- monoclinic RbThZrP3 (P21/m): the study of doping limits (r2SCAN, against HSE06's band edges) p-type pinning energy relative to the VBM 0.04 eV, n-type doping limit below the conduction band minimum -0.78 eV
- orthorhombic Zr6CuAu2 (Fmmm): r²SCAN G 46 GPa, Young's modulus 123 GPa
- tetragonal CsRu4GaAl2Ge (P4/nmm): HSE06 calculated E_g 0.00 eV
- GaAl2Se2S2 (P-3m1): r2SCAN+rVV10 calculated E_g 1.82 eV
- NbCoSi (Pnma), (210) surface: RPBE RPBE molecular adsorption energy of N2 -0.42 eV
- orthorhombic Mg6ScHf5N12 (F222): r²SCAN V/N 11.1 A^3/atom
- trigonal Hf6Ta19C21N6 (P-31m), (0001) surface plane: r²SCAN surface energy σ 1.31 J/m^2
- rhombohedral SrLaMgAsO6 (R3): r²SCAN V/N 11.5 A^3/atom
- Ca7Mn8SbTe8O48 (P1): r2SCAN+U G 60 GPa, Young's modulus 153 GPa
- rhombohedral TlAgO2 (R-3m), (11-20) surface plane: r²SCAN surface energy σ 0.62 J/m^2
- monoclinic LiGdHg7Zn7Se8S8 (Cm), (11-3) surface plane: r2SCAN+rVV10 surface energy σ 0.49 J/m^2
- cubic Mg6SbAsN2 (Fm-3m): HSE06 with spin-orbit coupling where it matters, at 300 K HSE06 hole DOS mass 0.65 m_e